Ti2Pb4Sb2O13 (Imm2, #44), +1.5% biaxial strain in the (100) plane; LDA; calculated band gap 1.3 eV
Zn2MgO3 (Cmc21, #36), -2% biaxial strain in the (010) plane; PET-OMAD-S+D3(BJ) (machine-learned potential); energy relative to the unstrained cell 4.849 meV/atom; mean in-plane stress, positive in tension -3.274 GPa